DFT results

stannite-type Cu2HgSiTe4 by MACE-MPA-0+D3(BJ) (machine-learned potential) -> bulk modulus 53 GPa
rhombohedral Co4SiGe3 (R3, no. 146) by DFT-r2SCAN -> bulk modulus 190 GPa